substitutional potassium on an tantalum site in a-TaB2, mean value over the sites sampled
functional: PBEsol on r²SCAN geometries
remark: not checked against measurements; a learned potential made the glass; some hops differ from the host atom's; only 2 sites gave a value; sites were chosen for an easy hop of the host's atom
binding energy of the solute–V_Ta pair at neighbouring sites (positive = bound): 0.40 eV
Ea(vacancy hop) − Ea(Ta self-hop), from barrier difference minus vacancy binding: -1.83 eV

P on Ta's site in amorphous Ta75Si25, mean over sites
functional: r2SCAN meta-GGA
remark: not checked against measurements; a learned potential made the glass; only 2 sites gave a value; sites were chosen for an easy hop of the host's atom
binding energy of the solute–V_Ta pair at neighbouring sites (positive = bound): -0.09 eV
barrier to jump into a neighbouring Ta vacancy: 0.92 eV
Ea(vacancy hop) − Ea(Ta self-hop), from barrier difference minus vacancy binding: 0.55 eV

In on Ta's site in amorphous Ta50N32O18, mean over sites
functional: RPBE on r²SCAN geometries
remark: not checked against measurements; a learned potential made the glass; some hops differ from the host atom's; sites were chosen for an easy hop of the host's atom
binding energy of the solute–V_Ta pair at neighbouring sites (positive = bound): 0.23 eV
Ea(vacancy hop) − Ea(Ta self-hop), from barrier difference minus vacancy binding: -0.93 eV

substitutional gold on an tantalum site in a-TaB2, mean value over the sites sampled
functional: RPBE on r²SCAN geometries
remark: not checked against measurements; a learned potential made the glass; some hops differ from the host atom's; only 2 sites gave a value; sites were chosen for an easy hop of the host's atom
binding energy of the solute–V_Ta pair at neighbouring sites (positive = bound): 0.36 eV

La on Ta's site in amorphous TaN, mean over sites
functional: r2SCAN meta-GGA
remark: not checked against measurements; a learned potential made the glass; some hops don't start from their lowest state; some hops differ from the host atom's; only 2 sites gave a value; sites were chosen for an easy hop of the host's atom
binding energy of the solute–V_Ta pair at neighbouring sites (positive = bound): 1.79 eV

substitutional iridium on an tantalum site in a-TaC, mean value over the sites sampled
functional: RPBE on r²SCAN geometries
remark: not checked against measurements; a learned potential made the glass; some hops don't start from their lowest state; some hops differ from the host atom's; only 2 sites gave a value; sites were chosen for an easy hop of the host's atom
binding energy of the solute–V_Ta pair at neighbouring sites (positive = bound): -0.24 eV
Ea(vacancy hop) − Ea(Ta self-hop), from barrier difference minus vacancy binding: -0.66 eV

substitutional germanium on an tantalum site in a-Ir45Ta55, mean value over the sites sampled
functional: r2SCAN meta-GGA
remark: not checked against measurements; a learned potential made the glass; only 2 sites gave a value; sites were chosen for an easy hop of the host's atom
binding energy of the solute–V_Ta pair at neighbouring sites (positive = bound): -0.38 eV